Simulation summary

Al<sub>2</sub>GaB<sub>3</sub>N<sub>3</sub>P<sub>3</sub> (P31m)
functional: r2SCAN
remark: doubtful: it includes the strain energy of another functional's geometry
energy of mixing from AlBNP and GaBNP in the P3m1 structure: -1.065 meV/atom